Within transition-state theory on rev-vdW-DF2//r2SCAN+rVV10, aniline adsorbed on α-cristobalite SiO2(101) with a surface NH2 density of 4.9 nm⁻² (1.63 nm² supercell, gas pressure 10 Pa) (remark: not checked against measurements; the slab has a lower form; the surface is metastable, as it has a lower form) is found to have a log10 of the equilibrium fractional coverage by the intact molecule at 250 °C, ignoring reactions of -7.4. (cyclopentadienyl)tris(dimethylamido)hafnium adsorbed on a full inhibitor layer of trichloro(propyl)silane (bound by Si(nPr)Cl3 → SiC3H7Cl* + 2 Cl*; 1.3 per nm²), less one molecule per cell, on bare Ru(0001) (1.57 nm² cell, gas at 10 Pa) was studied in transition-state theory on optB88-vdW//r2SCAN+rVV10 (remark: not checked against measurements; the inhibitors move aside, over an unknown barrier; with estimated vibrations), where its log10 of the equilibrium fractional coverage by the intact molecule at 250 °C, ignoring reactions equals 0.0.